Computed values

Calculations on (2,4-dimethylpentadienyl)(ethylcyclopentadienyl)ruthenium adsorbed on a full inhibitor layer of (dimethylamino)trimethylsilane (bound by SiMe3(NMe2) → SiC5H14N* + ½ H2; 1.9 per nm²) on clean (0001) facet of Ru (surface cell area 1.57 nm², p = 10 Pa) with transition-state theory on rev-vdW-DF2//r2SCAN+rVV10 (remark: not checked against measurements; with estimated vibrations) yield a log10(equilibrium coverage) of the molecularly adsorbed species at 250 °C, as a fraction of sites and with reactions neglected of -10.0.
With transition-state theory on r2SCAN+rVV10, we obtain for HfCl4 adsorbed on a full inhibitor layer of aniline (bound by aniline + OH* → C6H6N* + H2O; 4.5 per nm²), less one molecule per cell, on amorphous Al2O3 with 7.2 OH per nm² (1.11 nm² cell, gas at 10 Pa) (remark: not checked against measurements; one patch of a glass that a learned potential made; the slab has a lower form; with estimated vibrations) a log10(equilibrium coverage) of the molecularly adsorbed species at 250 °C, as a fraction of sites and with reactions neglected of -0.1.
With transition-state theory on HSE06-D3(BJ)//r2SCAN+rVV10, we obtain for bis(ethylcyclopentadienyl)ruthenium adsorbed on a full inhibitor layer of 1,3-diisopropylimidazol-2-ylidene (bound by IiPr + H* → C9H17N2*; 0.7 per nm²) on methylated a-SiO2 (SiOCH model) with 2.8 Si-CH3 and 1.4 OH per nm² (surface cell area 1.45 nm², p = 10 Pa) (remark: not checked against measurements; one patch of a glass that a learned potential made; the slab may have a lower form; with estimated vibrations) a log10(equilibrium coverage) of the molecularly adsorbed species at 250 °C, as a fraction of sites and with reactions neglected of -6.6.
Calculations on (cyclopentadienyl)tris(dimethylamido)hafnium adsorbed on a full inhibitor layer of benzotriazole (bound by benzotriazole + NH2* → C6H4N3* + NH3; 3.4 per nm²), less one molecule per cell, on amorphous Si3N4, surface groups: 4.3 NH2/nm² + 4.3 NH/nm² (surface cell area 1.16 nm², p = 10 Pa) with transition-state theory on r2SCAN+rVV10 (remark: not checked against measurements; one patch of a glass that a learned potential made; the slab has a lower form; with estimated vibrations) yield a log10(equilibrium coverage) of the molecularly adsorbed species at 250 °C, as a fraction of sites and with reactions neglected of -6.5.